Computed values

| formula | space group | functional | transverse speed of sound in a polycrystal [km/s] | elastic Debye temperature [K] |
|---|---|---|---|---|
| Mo2PdIr5 | Amm2 | PET-OMAD-S (machine-learned potential) | 2.901 | 398.0 |
| orthorhombic MgSrBaAs2 | Cmc2_1 | PBEsol | 2.364 | 252.4 |
| orthorhombic InCd2LiSe2S2 | Fmm2 | PBEsol | 1.817 | 207.3 |
| trigonal Mo4As7P | P3m1 | PET-OMAD-S (machine-learned potential) | 2.257 | 287.1 |
| tetragonal barium tungsten oxide (BaWO4) | I4_1/amd | PBEsol | 1.651 | 208.0 |
| NaAgLiRhH6 | F-43m | vdW-DF3-opt1 | 2.638 | 424.1 |
| Ga2PAs | P21/m | r2SCAN | 3.323 | 392.3 |
| monoclinic Be2Si2P3Bi | C2 | N12 | 3.841 | 481.9 |
| rhombohedral ZnLiH3 | R-3c | optB88-vdW | 2.390 | 368.5 |
| monoclinic ZnPbSeTe | Cc | LDA | 1.414 | 156.2 |
| orthorhombic Li4RbCsAsP | Pmm2 | PBEsol | 2.042 | 231.9 |
| monoclinic Cd3PCl3 | Pm | PBEsol | 1.369 | 146.9 |
| orthorhombic NiRhMo2 | Pmmm | LDA | 3.503 | 492.5 |
| orthorhombic Al2Na2PoTe3 | Fmm2 | PBEsol | 1.248 | 136.9 |
| Ti8MgCd3 | C2/m | PBEsol | 2.519 | 322.7 |
| cubic Cd4SeO3 | P-43m | vdW-DF-cx | 1.240 | 158.8 |